formula	symmetry	case	method	remark	result
zinc oxide	-	migration of the N interstitial, path: the lowest for long-range travel, charge +1	HSE06	not checked against measurements	barrier height for migration 3.21 eV
diffusion of the Al self-interstitial in bulk Al3Sc	-	-	RPBE+D4	the same calculation in r2SCAN missed its lab check	migration energy (E_m) 0.05 eV
Co adatom on Si-terminated fluorite CoSi2(111)	-	ideal bulk truncation, energetically most favorable termination	r2SCAN	this method missed its lab check on pure metals' adatoms; a lower form of the defect may exist; this ideal face wouldn't be stable in equilibrium	barrier height for migration 1.46 eV; effective diffusion barrier, formation energy plus migration barrier, stoichiometric crystal at 300 °C 2.01 eV
ditantalum nitride	P-31m	migration of the Ti interstitial	r2SCAN	not checked against measurements; a lower, disordered structure isn't counted; a lower path may be missing	migration barrier within the (001) plane 1.00 eV; migration barrier in all three dimensions 1.04 eV; dissolution energy of Ti at the rate-limiting saddle point (reference: bulk titanium) 7.94 eV